In3Ru (P42/mnm, tetragonal) (uniaxially strained by +1.6% along [110]) was studied in MACE-MPA-0 (machine-learned potential) (remark: without LO-TO splitting), where its top zone-centre optical mode equals 223 cm^-1.
Within HSE06, As2In3S (P-3m1, trigonal) (remark: without LO-TO splitting) is found to have a top zone-centre optical mode of 186 cm^-1.
Within PBEsol, AlMnNiRu (F-43m, cubic) (uniaxially strained by +0.75% along [001]) (remark: without LO-TO splitting) is found to have a top zone-centre optical mode of 329 cm^-1.
Within r2SCAN, ordered In0.25Al0.75P (Amm2, orthorhombic) (remark: without LO-TO splitting) is found to have a top zone-centre optical mode of 436 cm^-1.